Within HSE06, FeSO4 (C2/c) is found to have a magnetization M of 0.67 μB per atom.
Within PBEsol, NbRu₄Al (F4̄3m, No. 216) (remark: without LO-TO splitting) is found to have an ω_max(Γ) of 355 1/cm.
Mg₂PbCl₆ (P3̄1m, No. 162) (biaxially strained by +1.5% in the (0001) plane) was studied in LDA, where its average electron effective mass equals 0.83 m₀.
Within r2SCAN, Pb₃Be₃S₂Se₄ (Cm, No. 8) (+0.75% uniaxial deformation along [010]) is found to have a mean atomic volume of 25.3 Å^3/atom.
Within LDA, calcite-type FeBO₃ (-2% uniaxial deformation along [0001]) is found to have a calculated band gap of 0.79 eV.
Bi₃SbTe₆ (R3̄m, No. 166) (17% unlike-species pairs, R3̄m ordering) was studied in r2SCAN (remark: doubtful: it includes the strain energy of another functional's geometry), where its energy per atom referenced to the R3m atomic arrangement equals -0.047 meV/atom.
Sc₂GeTe (P3m1, No. 156) (38% unlike-species pairs, P3m1 ordering) was studied in MACE-MPA-0 (machine-learned potential), where its ΔHf equals -0.94 eV/atom.
SrIrNi (Imma, No. 74) (-0.8% uniaxial deformation along [100]) was studied in HSE12s+SOC, where its calculated band gap equals 0.00 eV.